First-principles data

When ZrSn<sub>2</sub>GeO<sub>8</sub> (I-4, No. 82) is calculated with DFT (PBEsol) (remark: doubtful), the harmonic mean of the directional hole effective masses is 2.857 m0.

We ran r2SCAN meta-GGA on Zn<sub>5</sub>SeTe<sub>4</sub> (R3m, No. 160) and found that its harmonic mean of the directional hole effective masses is 0.245 m0.

When MoAsF (R3m, No. 160) is calculated with DFT-LDA (remark: doubtful), the harmonic mean of the directional hole effective masses is 1.723 m0.

We ran DFT (PBE) on HfTi<sub>2</sub>VO<sub>8</sub> (Cm, No. 8) (remark: doubtful) and found that its harmonic mean of the directional hole effective masses is 5.605 m0.